First-principles data

1. amorphous In-Ga-Zn oxide (In:Ga:Zn = 1:2:1), O atom (bonded to 2 Ga and 2 Zn; 3.27 Å from the defect) at an O vacancy (charge 0; the missing O was bonded to 2 Ga and 1 Zn; nearest metals Ga at 1.6 Å, Ga at 1.9 Å, Zn at 2.6 Å, Ga at 3.0 Å and Ga at 3.1 Å): r²SCAN (remark: such values missed their lab check; a learned potential made the glass) NQCC C_Q for ¹⁷O -2.90 MHz, quadrupolar asymmetry 0.77
2. CHCHCCHCCH(ads) → CHCCHCCHC(ads) + H(ads) on the Rh(100) surface: harmonic transition-state theory on RPBE//rev-vdW-DF2 log10 k_fwd (s⁻¹) at 200 °C 6.6, log10 k_fwd (s⁻¹) at 300 °C 7.8, log10 k_fwd (s⁻¹) at 400 °C 8.6, log10(k_rev/s⁻¹) at 300 °C, per site at unit coverages 7.1
3. hydrogen-passivated Si(100)-2×1 surface with one H bonded to each dimer Si atom, reaction Si-H* + Zr(MeCp)2Me(OMe) → Si-Zr(MeCp)2(OMe)* + CH4 (ligand exchange on a hydrogen-ended surface), periodic cell with a 1.18 nm² cross section: RPBE//r²SCAN+rVV10 (remark: not checked against measurements) ΔE_ads of the pre-reaction complex (negative when bound) 0.45 eV, energy of the separated products relative to the separated reactants 0.32 eV, reaction energy ΔE at the best site sampled, with reactants and products at infinite separation -0.17 eV, relative energy of the adsorbed product state before desorption (separated reactants = 0) 0.47 eV, energy required to desorb the gaseous product -0.15 eV
4. 2H-AlN, Y(Al)–O(N) complex, charge +1, atom: O with 3 Al at 1.89 to 1.92 Å and 1 Y at 2.19 Å, part of the defect: PBEsol ΔSCF on r²SCAN geometries (remark: such values missed their lab check) O 1s core-level shift with respect to O_N in the +1 charge state -0.37 eV
5. baddeleyite-type HfO₂, Ti(Hf)–Mg(Hf) complex, N↑ − N↓ equivalent to 0 μB at q = 0 and 1 μB at q = -1, higher-lying local minimum at q = 0: HISS + one-dimensional multiphonon theory with HSE06 coupling (remark: may be a broken-symmetry spin state; one charge is never the lowest (negative U); the carrier changes its orbital on the way; the host also self-traps holes; from an extrapolated curve; near or past the s-wave limit, so it only shows fast capture; such values missed their lab check badly, and real capture can be far faster) direct MPE hole capture cross section at 300 K (initial charge -1) 7e-13 cm²
6. elementary step SiH₃N(CH₃)₂* → SiH₂N(CH₃)₂* + H* on NbSi₂(101̄2) (Si termination) with N(CH₃)₂ pre-adsorbed at 3.9 per nm², simulation cell of 1.53 nm² in the surface plane: optB88-vdW//rev-vdW-DF2 (remark: the same calculation in rev-vdW-DF2 missed its lab check on clean surfaces' barriers; an adsorbed state may be short-lived; the layer rearranges into a higher form than its reference, and a lower one may exist; getting through the layer probably has a higher barrier; no saddle, as the path falls straight to the products) activation energy along the proposed path, from the adsorbed reactant 0.19 eV
7. Ce_Zn-doped Zn₂SnO₄ (P₄₁₂₂) at 12.5% site fraction, 3.1×10²¹ Ce/cm³, periodically repeated neutral dopants, site with 4 O neighbors, r2SCAN lattice constants of the pristine host, no SOC: LAK on r²SCAN geometries (remark: the same calculation in HSE06 missed its lab check) Burstein–Moss shift ΔEBM (undoped host, rigid bands, same electron concentration) 1.902 eV, electron effective mass from the plasma frequency (undoped host, rigid bands, same n) 0.575 m₀, ħω_p (unscreened, undoped host in the RBA, equal electron density) 2.72 eV
8. bixbyite In₂O₃, Oᵢ–Mo(In) complex, net charge +1, at the In lattice position having 6 O atoms 2.13 to 2.23 Å away: r²SCAN (remark: such values missed their lab check, which had only other elements) initial-state In 3d core-level binding-energy shift relative to the perfect crystal (single atom 2.9 Å from the defect center, lower value of the 2 inequivalent sites at that distance) 0.29 eV, initial-state ΔEB(In 3d) w.r.t. perfect crystal (one atom at r = 2.9 Å from defect center, higher-valued of 2 site types at this r) 0.35 eV, In 3d XPS binding energy shift from the pristine host (initial-state approximation, one atom 3.2 Å away from the defect center) 0.59 eV, In 3d XPS binding energy shift from the pristine host (initial-state approximation, one atom 3.8 Å away from the defect center) 0.58 eV
9. clean (110)-oriented InAs surface, reaction Bi(CH3)3(g) → Bi(CH3)2* + CH3* (dissociative adsorption; Bi(CH3)2 goes to the As atom and CH3 to the In atom) at two bonded surface atoms (bare In and bare As), 1.57 nm² slab cell: transition-state theory on r²SCAN+rVV10 (remark: this method missed its lab check on barriers; a higher saddle may lie on the way; a lower path may exist) log10 of the gas-surface reaction rate in s⁻¹ per free site at a reactant gas pressure of 1 Torr and 400 °C -4.2, log10 of the gas-surface reaction rate in s⁻¹ per free site at a reactant gas pressure of 1 Torr and 550 °C -3.3, log10 of the gas-surface reaction rate in s⁻¹ per free site at a reactant gas pressure of 1 Torr and 700 °C -2.6, log10 of the rate constant in s⁻¹ from the adsorbed state at 400 °C 2.2, log10 of the rate constant in s⁻¹ from the adsorbed state at 550 °C 4.0, log10 of the rate constant in s⁻¹ from the adsorbed state at 700 °C 5.3
10. ZrHfO₄ (space group Pc), Nᵢ defect, N↑ − N↓ equivalent to 0 μB at q = +5 and 1 μB at q = +4, higher-lying local minimum at q = +5: r²SCAN (remark: one charge is never the lowest (negative U); an unsure charge correction; one charge would lose its carrier to a band; a lower structure may be missing; such values missed their lab check) energy of the effective phonon mode at charge +5, 1D configuration coordinate for the +5/+4 transition 33 meV, energy released on relaxing charge state +4 from the equilibrium geometry of charge state +5 to its own 1.46 eV, HR factor, q = +4, starting at the q = +5 geometry 36, energy of the effective phonon mode at charge +4, 1D configuration coordinate for the +5/+4 transition 36 meV, photoluminescence linewidth at 0 K for recombination of a conduction-band electron with the defect in charge state +5 0.48 eV
11. Ge vacancy near the SiO₂/relaxed Si₀.₂₅Ge₀.₇₅(001) interface, Si₀.₂₅Ge₀.₇₅ side of interface 2, d = 9.0 Å, NN = 3 Ge + 1 Si: HISS (remark: one site in one model; a nearby site is lower; a lower state of another sort isn't counted; not converged with the cell's size; the same calculation in HSE06 missed its lab check) Et − Ev (+1/0), Si₀.₂₅Ge₀.₇₅ 0.08 eV, Et − Ev (-1/-2), Si₀.₂₅Ge₀.₇₅ 0.73 eV
12. a-InGaO (In:Ga = 1:2), O atom (bonded to 3 Ga at 1.80 to 2.00 Å), pristine, quenched model 4: r²SCAN (remark: such values missed their lab check; a learned potential made the glass) NQCC C_Q for ¹⁷O 5.73 MHz, quadrupolar asymmetry 0.53
13. ZB GaAs, V(As)–Si(As) complex, N↑ − N↓ equivalent to 1 μB at q = -1 and 0 μB at q = -2, higher-lying local minimum at q = -1: DD-r²SCAN (remark: one charge is never the lowest (negative U); the pair isn't bound at some charges; such values missed their lab check) energy released on relaxing charge state -1 from the equilibrium geometry of charge state -2 to its own 0.54 eV, energy released on relaxing charge state -2 from the equilibrium geometry of charge state -1 to its own 0.49 eV
14. GaF3(01-12) at its fivefold site, ligand transfer F* + Ga(CH3)3 → CH3* + GaF(CH3)2, which hands CH3 to a top Ga atom (originally bonded to 5 F), 2.01 nm² cell: r²SCAN+rVV10 (remark: not checked against measurements) energy of the deepest minimum found relative to the separated reactants -2.64 eV, ΔE_reaction, most strongly bound state found to noninteracting products 2.85 eV
15. short-circuited TiN(111)/Pca2_1-Hf₀.₅Zr₀.₅O₂(001)/TiN(111) heterostructure with each electrode terminated by its Ti plane, 8 cation planes thick, ordered alloy, rock-salt TiN strained to fit the film, abrupt single-domain model, polarization counted from cubic fluorite, with Zr in place of all the outermost cations at its top interface: RPBE on r²SCAN+rVV10 geometries (remark: not checked against measurements; electrons in the film probably pin an interface's barrier) difference in average electron barrier height of the two interfaces (polarization up minus down) -0.07 eV
16. alpha-Al₂O₃ (space group R3̄c), Au(Al) defect, charge +1, spin 1/2, about C1 symmetry, nucleus: Al with 6 O at 1.82 to 2.02 Å, 2.86 Å from the atom with the most spin: r²SCAN on HSE06 geometries ²⁷Al nuclear quadrupole coupling constant (NQCC) -2.34 MHz, atomic spin population (Voronoi partitioning) -0.003 electrons
17. beta-Ga2O3 (space group C2/m), Li on Ga's site next to a vacancy of O, charge +1, spin 1/2, on the Ga site with 4 O at a mean 1.84 Å and the O site with 3 Ga at a mean 1.91 Å, about C1 symmetry, nucleus: Li with 3 O at 1.76 to 1.87 Å, part of the defect, 1.87 Å from the atom with the most spin: r²SCAN on HSE06 geometries isotropic hyperfine constant a(⁷Li) -4.11 MHz, anisotropic ⁷Li hyperfine constant b (A∥ = a + 2b) 2.89 MHz, e²qQ/h for ⁷Li -0.44 MHz, atomic spin population (Voronoi partitioning) -0.004 electrons
18. an α-In2Se3-type monolayer of Ga2Se3, at -4% biaxial strain, uniform polarization reversal at fixed lattice, starting with the fourfold metal below and sixfold above, s is the path length over all atoms: r²SCAN+rVV10 (remark: not checked against measurements) energy relative to the starting structure at path length s = 2.1 Å 99.3 meV per 5-atom cell
19. Si₀.₅Ge₀.₅(100)-(2×1):Cl with one Cl per dimer atom, O atom (bonded to O, and to Si of the surface; O-O 1.51 Å, O-surface Si 1.76 Å) of intact adsorbed O2, adsorbed at an areal density of 0.82/nm²: HSE06 ΔSCF on r²SCAN+rVV10 geometries (remark: not checked against measurements; one random arrangement of the alloy; at best metastable, as a reacted form is lower; a bond of the surface opens; less sure, as electrons probably drifted into a level that the hole pulls down) O 1s CLS relative to O coordinated to 2 H in an isolated H₂O molecule -2.67 eV
20. ligand redistribution AlF₃(g) + SiH(CH₃)₃(g) → AlHF₂(g) + SiF(CH₃)₃(g): ωB97X-D3(BJ) S(TS) − S(separated reactants) at 298 K and 1 bar on the singlet spin surface -158.9 J/(mol K), ΔZPVE from the separated reactants to the singlet TS 4.3 kJ/mol
21. hydroxylated α-cristobalite SiO₂(101) (single silanols, 4.9 OH/nm²), band of the skeletal bend at CH bonded to two C and Hf (the lower in wavenumber of 2 such; 2 modes per cell) at the reacting site before the step O-Hf(C5H5)(OH)2* + H2O → O-Hf(OH)3* + CpH (earlier: HfCp(NMe2)3 binds at O-H and loses NMe2 as HNMe2, then H2O replaces the grafted group's NMe2 with OH, releasing HNMe2 (twice)), lateral cell size 1.6 nm²: GGA-PBEsol (remark: such values missed their lab check in r2SCAN+rVV10) intensity-weighted centroid of the harmonic frequencies 614 cm⁻¹
22. hexagonal GaN, Fe(Ga)–Ca(Ga) complex, charge +1, spin 5/2, about Cs symmetry, nucleus: N with 3 Ga at 1.97 Å and 1 Ca at 2.31 Å, 5.3 Å from the atom with the most spin: r²SCAN on HSE06 geometries (remark: the ground state is unsure) CQ(¹⁴N) 2.43 MHz, atomic spin population (Voronoi partitioning) 0.593 electrons
23. a 2-atom Sb cluster on TiN(111), with a full layer of O in the places of the next N, lowest flat-lying form: r²SCAN+rVV10 (remark: an idealized termination) shortest Sb-Sb distance in the cluster 2.68 Å, shortest distance to a surface O atom 2.05 Å, cluster net charge from Bader analysis 1.28 e, ms of the cluster (Hirshfeld, net) 0.0 μ_B, E_adh, frozen free-cluster reference (positive = bound) 0.78 eV
24. the gas-phase ion-pair formation e⁻ + Mg(OH)(hfac) → Mg(hfac)⁺ + OH⁻ + e⁻, hfac: hexafluoroacetylacetonato: PBE0-D3(BJ)//ωB97X-D3(BJ) (remark: not checked against measurements) thermochemical threshold at 0 K 9.85 eV